According to DFT (PBEsol), the P(Si) defect in La4SiAs2Se (P2/m, #10) (1 of 4 replaced) has a substitution energy E_sub of -2.19 eV.
According to DFT (PBEsol), the (0001) surface of D019 TiCo3 (P63/mmc) (8.2 Å film) has an E_surf of 2.46 J/m².